DFT results

Compound  System  Method  Remark  m*$_{opt}$ (holes) [mₑ]  Bare free-carrier plasmon energy [eV]
2H-WS$_2$ (space group P63/mmc) with Ta replacing 3.12% of the W atoms (5.7×10²⁰ cm⁻³)  bulk layered structure, periodically repeated neutral impurities, r2SCAN+rVV10 lattice of the pure host, spin-orbit coupling not included  TASK on r²SCAN+rVV10 geometries  the same calculation in HSE06 missed its lab check  0.750  1.03
SiGe (F-43m) with Tl on 3.12% of the Ge sites (7.3×10²⁰ cm⁻³)  ordered alloy, periodic array of neutral dopants, at the undoped r2SCAN lattice, no spin-orbit coupling  r2SCAN meta-GGA  the same calculation in HSE06 missed its lab check  0.322  1.77
boron-doped Si$_3$Ge (P-4m2) containing 2.5×10²⁰ cm⁻³ of substitutional B_Si (0.694% of that sublattice)  ordered alloy, periodic array of neutral dopants, site beside 4 Si, at the undoped r2SCAN lattice, site symmetry -42m, no spin-orbit coupling  r2SCAN meta-GGA  the same calculation in HSE06 missed its lab check; another form is close in energy, and other methods may prefer it  0.319  1.04
Si (Fd-3m) doped with 1.56 at.% substitutional B (7.7×10²⁰ cm⁻³)  regularly spaced neutral dopants, constrained to the pristine r2SCAN cell, no SO coupling  LAK on r²SCAN geometries  the same calculation in HSE06 missed its lab check  0.383  1.67
Al-substituted SiGe (F-43m, 3.7% Al occupancy on the Si site, 8.7×10²⁰ cm⁻³)  non-SOC calculation, ordered alloy host at its undoped r2SCAN lattice constants, periodic neutral impurity array  TASK on r²SCAN geometries  the same calculation in HSE06 missed its lab check  0.308  1.97
2H-WS2 (P63/mmc) with As on 2.08% of the S sites (7.7×10²⁰ cm⁻³)  bulk layered crystal, periodic array of neutral dopants, at the undoped r2SCAN+rVV10 lattice, no spin-orbit coupling  HSE06 on r²SCAN+rVV10 geometries  this method missed its lab check  0.741  1.19
SiGe (space group F-43m) doped with Ga to 1.5×10²¹ cm⁻³ (6.25% substitution of Si)  non-SOC calculation, ordered alloy host at its undoped r2SCAN lattice constants, periodic neutral impurity array  r2SCAN meta-GGA  the same calculation in HSE06 missed its lab check  0.344  2.42
Tl-substituted SiGe (F-43m, 3.12% Tl occupancy on the Si site, 7.3×10²⁰ cm⁻³)  non-SOC calculation, ordered alloy host at its undoped r2SCAN lattice constants, periodic neutral impurity array  TASK on r²SCAN geometries  the same calculation in HSE06 missed its lab check  0.306  1.82